Q: What does SOGGA give for a neutral Zn self-interstitial (Zn_i) in rhombohedral YCo2Zn in R3m, No. 160 (vs. pure elements, 32 atoms/cell) (remark: doubtful: it includes the strain energy of another functional's geometry)?
A: The E_f is 0.17 eV.

Q: What does PBEsol give for Cd substituting for Mg in MgLaNi4 in F-43m (1 in 4)?
A: The DOS within ~0.4 eV of EF is 0.875 states/eV per atom.

Q: What does r2SCAN give for InGa7As8 in Pm?
A: The a-axis lattice constant is 7.010 Å, the b-axis length is 4.047 Å and the unit cell dimension c is 13.42 Å.

Task: estimate the SOGGA11 result for a Hf substitutional on Zr (HfZr) (next to 12 Co and 4 Zr) in trigonal Zr3Co8In in P3m1, No. 156 (with 16.7% hafnium).
Answer: DOS within ~0.4 eV of EF 1.329 states/eV per atom, spin polarization around the Fermi energy -16.27 %, total spin magnetic moment of the cell 6.957 Bohr magnetons and highest spin moment of any atom 0.577 Bohr magnetons

Q: What does HSE06 give for tetragonal YbNi4P2 (001) in P42/mnm, No. 136 (t_film = 7.1 Å) (remark: doubtful: it includes the strain energy of another functional's geometry)?
A: The surface energy γ is 1.78 J/m2.

Task: estimate the HSE12s result for rhombohedral CsYbS2 (11-20) in R-3m, No. 166 (t_film = 4.0 Å) (remark: 4f levels left out).
Answer: E_vac − E_VBM 5.67 eV

Task: estimate the HISS result for a neutral N self-interstitial (N_i) in trigonal hexacyanocobaltic acid in P-31m, No. 162 (32-atom host supercell).
Answer: computed width of the largest electronic gap close to EF 6.966 eV, computed electronic gap between occupied and empty levels 6.966 eV, total spin magnetic moment of the cell 3 Bohr magnetons and highest spin moment of any atom 2.753 Bohr magnetons

Q: What does SevenNet-l3i5 (machine-learned potential) give for tetragonal MgCo2B2 in I4/mmm, No. 139?
A: The single-crystal elastic constant C44 is 39.33 GPa, the Hill-averaged Poisson ratio is 0.349, the polycrystalline longitudinal elastic wave velocity vl is 7.013 km/s, the shear sound speed (polycrystalline) is 3.374 km/s and the elastic Debye temperature θD is 516.2 K.